Relaxed structures from a DFT study of these cases:
- a regular Si-Si bond with added 2 F near the interface of Si4O5N2 on Si(001)
- a regular Si-Si bond near the interface of Si4O5N2 on Si(001)

They can include metastable forms and reference structures, such as a clean host or a free molecule. Learned potentials proposed many of the starting structures, and made any amorphous part.

A periodic cell (F2H6N22O54Si154, charge +1, net moment 1 μB), relaxed in HSE06:
238
Lattice="11.5491 0 0 0 11.5491 0 -0.5436 -0.5228 28.8671" pbc="T T T"
O 10.93 7.234 0.182
Si 9.292 3.737 0.339
F 6.609 3.625 0.39
O 0.373 11.326 0.357
O 3.285 11.293 0.353
Si 10.278 11.366 0.539
Si 2.323 3.544 0.608
Si 4.924 11.218 0.625
O 5.137 5.981 0.737
Si 4.566 7.493 0.702
Si 9.473 7.403 0.989
Si 2.262 7.572 1.039
Si 5.174 3.383 1.079
Si 1.832 11.333 1.144
Si 9.508 1.764 1.776
O 5.542 8.073 1.87
Si 1.756 5.498 2.01
Si 9.536 9.526 1.986
Si 9.244 5.414 2.102
Si 5.484 1.416 2.154
Si 1.84 1.838 2.215
Si 5.335 5.326 2.273
Si 5.509 9.654 2.327
Si 1.795 9.4 2.408
Si 7.573 1.695 3.278
Si 11.299 5.494 3.34
Si 11.326 1.863 3.365
Si 7.602 9.633 3.413
Si 7.365 5.586 3.463
Si 11.312 9.434 3.534
Si 3.68 1.728 3.633
Si 3.492 5.611 3.618
Si 3.655 9.568 3.769
Si 7.484 7.597 4.731
Si 7.578 -0.082 4.838
Si 7.476 3.624 4.758
Si 11.342 3.688 4.842
Si 11.31 7.441 4.78
Si 11.342 11.448 4.77
Si 3.662 3.682 4.946
Si 3.634 7.547 4.955
Si 3.621 11.454 5.07
Si 9.39 7.519 6.147
Si 1.701 3.668 6.241
Si 5.619 3.66 6.23
Si 9.396 3.679 6.17
Si 1.659 7.527 6.212
Si 5.617 7.542 6.202
Si 5.644 11.418 6.23
Si 9.47 11.435 6.202
Si 1.635 -0.113 6.255
Si 9.404 5.612 7.545
Si 1.668 9.474 7.546
Si 9.438 9.468 7.516
Si 1.694 1.773 7.624
Si 5.605 1.756 7.607
Si 9.441 1.781 7.584
Si 1.716 5.612 7.588
Si 5.625 5.613 7.566
Si 5.599 9.473 7.561
Si 3.656 1.741 8.926
Si 3.675 5.622 8.92
Si 11.332 5.621 8.937
Si 3.623 9.484 8.868
Si 7.525 9.482 8.911
Si 11.331 9.486 8.925
Si 7.521 1.748 8.95
Si 11.342 1.768 8.976
Si 7.519 5.62 8.953
Si -0.188 -0.167 10.33
Si 3.643 -0.181 10.286
Si 7.514 -0.17 10.324
Si -0.185 3.688 10.304
Si 3.669 3.666 10.262
Si 7.511 3.673 10.278
Si -0.183 7.577 10.277
Si 3.644 7.587 10.254
Si 7.522 7.573 10.279
Si 9.425 3.635 11.623
Si 1.762 3.651 11.642
Si 5.587 3.674 11.628
Si 9.452 7.601 11.632
Si 5.572 7.653 11.606
Si 1.753 -0.182 11.697
Si 5.554 -0.173 11.664
Si 9.442 -0.164 11.693
Si 1.737 7.553 11.66
Si 9.478 5.607 12.841
Si 5.528 5.686 12.839
Si 5.559 1.749 13.015
Si 1.753 5.582 12.963
Si 1.744 1.747 13.061
Si 9.439 1.752 13.059
Si 1.799 9.451 13.088
Si 5.61 9.511 13.113
Si 9.443 9.484 13.081
Si 7.508 5.769 14.035
Si -0.215 5.431 14.251
Si 3.694 5.664 14.31
Si -0.185 1.701 14.443
Si 7.477 1.714 14.385
Si 3.671 1.8 14.439
Si -0.158 9.411 14.409
Si 3.711 9.445 14.533
Si 7.551 9.614 14.521
Si 7.33 3.854 15.279
Si -0.119 7.351 15.534
Si 7.533 7.531 15.588
Si 3.615 3.798 15.741
Si -0.181 -0.239 15.813
Si 3.734 -0.112 15.818
Si -0.259 3.608 15.832
Si 3.746 7.456 15.875
Si 7.622 -0.024 16.061
Si 9.069 3.849 16.749
Si 5.628 4.434 16.795
Si 9.49 7.059 16.781
Si 1.696 6.863 16.932
Si 1.75 0.172 17.031
H 1.729 1.672 17.017
Si 5.795 6.783 16.96
Si 1.712 4.356 17.069
Si 5.578 -0.05 17.318
N 9.3 5.409 17.423
Si 9.691 -0.044 17.492
O 8.297 2.737 17.753
O 1.398 7.825 18.233
O 5.365 10.101 18.205
O 6.045 3.932 18.331
N 5.651 1.333 18.426
N 9.775 7.618 18.409
O 9.489 10.214 18.447
O 1.992 3.686 18.546
O 6.315 6.949 18.509
O 10.244 1.106 18.553
Si 6.904 2.58 18.599
Si 9.717 5.996 18.959
Si 1.857 -0.068 19.371
Si 9.402 8.923 19.419
O 11.15 5.441 19.468
N 3.572 -0.117 19.611
O 3.435 8.654 19.565
Si 4.441 9.929 19.555
Si 1.83 8.357 19.692
Si 4.551 1.306 19.797
Si 7.164 7.049 19.894
N 1.059 1.47 19.952
Si 1.939 3.02 20.031
N 7.817 8.655 20.011
Si 10.883 1.303 20.055
O 7.418 2.3 20.095
N 8.513 5.917 20.143
N 1.209 9.972 20.061
N 3.495 2.502 20.577
O 1.382 7.086 20.68
O 10.396 9.007 20.749
O 7.572 -0.313 20.803
Si 0.469 5.689 20.822
O 5.431 9.695 20.808
O 10.629 -0.035 20.911
O 10.176 2.467 20.938
H 6.165 6.824 20.941
O 1.347 4.282 20.965
Si 7.033 9.735 21.066
Si 7.065 1.173 21.228
Si -0.081 10.17 21.186
N 5.385 1.145 21.336
Si 9.048 5.634 21.75
N 10.788 5.853 22.047
H 2.924 0.494 22.09
Si 3.902 1.585 22.079
O 8.664 4.143 22.235
Si 9.269 2.651 22.296
O 8.007 1.64 22.448
O 8.129 6.686 22.57
O 7.342 9.262 22.596
O 0.545 10.347 22.682
Si 7.258 7.815 23.316
O 5.668 7.442 23.366
O 10.155 2.418 23.618
O 3.986 2.001 23.654
H 1.319 4.682 23.728
Si 11.011 6.112 23.742
O 10.867 7.69 24.125
Si 1.013 10.876 24.17
N 0.899 5.376 24.331
O 3.247 8.119 24.319
O 2.513 -0.071 24.372
H 7.11 4.405 24.363
O 9.676 5.513 24.461
O 0.073 0.546 24.638
Si 4.72 7.532 24.668
Si 3.612 0.997 24.918
N 7.87 7.766 24.917
Si 10.492 1.637 24.986
N 7.109 5.057 25.132
N 0.898 9.475 25.144
Si 8.429 6.113 25.304
O 4.902 0.154 25.416
F 7.165 2.4 25.443
O 4.589 6.06 25.37
Si 10.946 8.714 25.384
Si 2.215 8.48 25.537
O 9.8 9.843 25.488
O 9.269 0.84 25.669
N 5.394 8.59 25.842
Si 1.427 5.496 25.974
Si 7.075 8.813 26.038
O 10.962 2.746 26.056
Si 5.748 5.214 26.14
N 7.276 10.528 26.052
O 3.145 1.927 26.16
O 1.849 7.039 26.181
Si 8.914 10.949 26.284
O 2.59 4.455 26.444
Si 5.88 -0.189 26.675
N 5.22 3.668 26.686
O 2.968 9.311 26.686
O 10.95 7.883 26.767
Si 6.629 2.664 26.912
N 8.916 6.147 26.936
Si 3.556 3.26 27.015
N 0.074 5.225 27.024
Si 4.454 9.004 27.202
O 6.242 1.187 27.444
Si -0.282 3.583 27.389
O 6.317 6.025 27.44
Si 10.511 6.473 27.44
O 7.48 8.364 27.549
O 7.887 3.182 27.801
Si 7.664 6.786 27.931
N 5.088 10.428 27.919
O 9.206 10.938 27.882
O 0.95 2.815 28.096
O 4.365 7.781 28.234
H 1.225 7.307 28.544
O 10.197 3.576 28.589
N 3.379 2.983 28.756

A periodic cell (H6N22O54Si154), relaxed in r2SCAN:
236
Lattice="11.5491 0 0 0 11.5491 0 -0.5436 -0.5228 28.8671" pbc="T T T"
O 7.288 3.677 0.074
O 10.85 7.223 0.158
O 3.314 11.319 0.32
O 0.396 11.352 0.317
Si 10.297 11.38 0.504
Si 2.422 3.57 0.648
Si 9.021 3.718 0.623
Si 4.958 11.238 0.594
O 5.223 6.017 0.654
Si 4.599 7.511 0.667
Si 5.593 3.425 0.817
Si 9.402 7.399 0.981
Si 2.3 7.571 1.018
Si 1.86 11.354 1.118
Si 9.554 1.728 1.847
O 5.571 8.085 1.842
Si 5.624 1.489 2.016
Si 1.883 5.506 2.031
Si 9.551 9.533 1.953
Si 5.527 5.294 2.142
Si 1.925 1.843 2.202
Si 9.332 5.464 2.207
Si 5.544 9.673 2.294
Si 1.837 9.416 2.369
Si 7.622 1.671 3.309
Si 11.414 1.868 3.374
Si 11.418 5.514 3.364
Si 7.631 9.645 3.4
Si 7.431 5.621 3.504
Si 11.353 9.431 3.496
Si 3.811 1.759 3.551
Si 3.679 5.579 3.559
Si 3.704 9.569 3.74
Si 11.403 11.444 4.748
Si 7.523 3.627 4.76
Si 11.406 3.692 4.843
Si 11.378 7.464 4.777
Si 7.535 7.628 4.75
Si 3.744 3.674 4.915
Si 3.732 7.533 4.902
Si 7.616 11.452 4.856
Si 3.71 -0.066 5.004
Si 9.456 7.528 6.147
Si 1.721 -0.101 6.209
Si 1.777 3.672 6.221
Si 5.674 3.659 6.237
Si 9.452 3.686 6.167
Si 1.751 7.523 6.178
Si 5.67 7.559 6.213
Si 5.686 11.413 6.237
Si 9.533 11.435 6.192
Si 9.451 5.619 7.543
Si 1.744 9.483 7.507
Si 9.495 9.475 7.516
Si 1.749 1.773 7.602
Si 5.653 1.754 7.608
Si 9.49 1.782 7.576
Si 1.775 5.618 7.57
Si 5.676 5.619 7.566
Si 5.644 9.479 7.575
Si 3.7 1.743 8.924
Si 7.569 1.749 8.95
Si -0.161 5.622 8.925
Si 3.722 5.625 8.92
Si -0.144 9.49 8.903
Si 3.668 9.488 8.874
Si 7.579 9.487 8.913
Si -0.151 1.771 8.961
Si 7.566 5.623 8.955
Si -0.142 -0.165 10.32
Si 3.68 -0.177 10.289
Si 7.556 -0.167 10.328
Si -0.144 3.689 10.297
Si 3.708 3.668 10.264
Si 7.551 3.674 10.281
Si -0.136 7.584 10.268
Si 3.683 7.589 10.259
Si 7.564 7.578 10.283
Si 9.467 3.637 11.621
Si 1.798 3.651 11.642
Si 5.623 3.676 11.632
Si 9.498 7.603 11.628
Si 5.611 7.654 11.611
Si 1.79 -0.177 11.699
Si 5.59 -0.169 11.664
Si 9.487 -0.161 11.691
Si 1.774 7.553 11.664
Si 9.511 5.609 12.843
Si 5.561 5.688 12.851
Si 5.586 1.749 13.022
Si 1.781 5.579 12.969
Si 1.771 1.75 13.067
Si 9.47 1.755 13.063
Si 1.826 9.456 13.092
Si 5.639 9.516 13.117
Si 9.477 9.487 13.082
Si 7.543 5.766 14.042
Si -0.188 5.431 14.256
Si 3.718 5.665 14.317
Si -0.159 1.703 14.449
Si 7.504 1.715 14.387
Si 3.697 1.804 14.446
Si -0.13 9.415 14.415
Si 3.736 9.452 14.537
Si 7.582 9.617 14.521
Si 7.352 3.851 15.289
Si -0.103 7.354 15.538
Si 7.552 7.538 15.592
Si -0.167 -0.237 15.826
Si 3.752 -0.108 15.828
Si -0.241 3.605 15.844
Si 3.633 3.799 15.757
Si 3.753 7.465 15.883
Si 7.643 -0.022 16.069
Si 9.087 3.845 16.756
Si 5.646 4.435 16.806
Si 9.507 7.068 16.78
Si 5.801 6.788 16.95
Si 1.704 6.868 16.943
Si 1.765 0.16 17.044
H 1.753 1.659 17.064
Si 1.724 4.358 17.08
Si 5.599 -0.051 17.32
N 9.306 5.413 17.419
Si 9.7 -0.038 17.501
O 8.321 2.746 17.785
O 1.384 7.829 18.245
O 5.376 10.096 18.21
N 5.673 1.331 18.445
O 6.063 3.942 18.353
N 9.79 7.617 18.417
O 6.302 6.962 18.507
O 9.503 10.22 18.467
O 10.247 1.113 18.573
Si 6.923 2.588 18.621
O 1.998 3.687 18.563
Si 9.716 5.991 18.956
Si 1.857 -0.074 19.382
Si 9.402 8.919 19.422
O 11.146 5.426 19.471
N 3.576 -0.12 19.62
O 3.43 8.649 19.572
Si 4.442 9.923 19.555
Si 1.822 8.354 19.706
Si 4.559 1.303 19.806
Si 7.151 7.051 19.889
N 1.058 1.465 19.976
Si 1.937 3.016 20.045
N 7.811 8.656 20.007
Si 10.88 1.303 20.077
O 7.427 2.315 20.126
N 8.498 5.91 20.13
N 1.201 9.969 20.079
N 3.496 2.499 20.586
O 1.369 7.079 20.694
O 7.58 -0.305 20.798
Si 0.455 5.678 20.834
O 10.382 8.993 20.765
O 5.429 9.698 20.813
O 10.616 -0.036 20.933
H 6.151 6.825 20.932
O 10.18 2.475 20.963
O 1.336 4.271 20.985
Si 7.034 9.742 21.062
Si 7.071 1.177 21.249
Si -0.098 10.159 21.198
N 5.389 1.144 21.358
Si 9.017 5.635 21.742
N 10.757 5.837 22.045
H 2.932 0.468 22.086
Si 3.891 1.576 22.085
O 8.624 4.145 22.234
Si 9.266 2.667 22.317
O 8.016 1.633 22.48
O 8.1 6.704 22.547
O 7.334 9.277 22.596
O 0.517 10.308 22.698
O 5.614 7.472 23.329
Si 7.215 7.822 23.303
O 3.929 2.008 23.656
O 10.154 2.483 23.653
Si 10.961 6.099 23.742
H 1.131 4.535 23.814
O 10.825 7.686 24.099
Si 0.962 10.848 24.187
H 7.099 4.364 24.289
O 3.16 8.101 24.314
O 2.459 -0.092 24.37
N 0.821 5.332 24.354
O 9.617 5.509 24.452
O 0.002 0.517 24.625
Si 4.653 7.534 24.631
Si 3.556 0.983 24.909
N 7.824 7.769 24.904
Si 10.454 1.635 25
N 7.016 5.089 24.985
N 0.836 9.456 25.172
O 4.503 6.054 25.308
Si 8.35 6.101 25.273
O 4.864 0.142 25.353
Si 10.874 8.706 25.368
O 9.75 9.859 25.453
O 9.163 0.863 25.592
Si 2.137 8.431 25.552
N 5.338 8.599 25.793
Si 5.675 5.177 26.037
Si 1.306 5.433 26.015
Si 7.019 8.816 26.02
N 7.232 10.532 26.033
O 10.988 2.652 26.131
O 3.06 1.892 26.153
O 1.736 6.989 26.187
Si 8.863 10.97 26.251
O 2.471 4.4 26.478
Si 5.84 -0.158 26.634
N 5.158 3.642 26.576
O 10.839 7.857 26.74
O 2.904 9.261 26.697
N 8.811 6.114 26.914
Si 6.727 2.764 26.967
Si 3.532 3.241 26.969
N -0.072 5.163 27.058
Si 4.418 9.017 27.165
O 6.239 6.008 27.335
O 6.159 1.235 27.363
Si 10.4 6.448 27.421
Si -0.5 3.536 27.482
O 7.407 8.35 27.537
O 9.207 10.983 27.845
Si 7.561 6.759 27.908
N 5.06 10.441 27.864
O 4.399 7.799 28.203
O 9.648 3.44 28.337
O 0.727 2.908 28.353
H 1.207 7.252 28.534
N 3.493 2.982 28.712
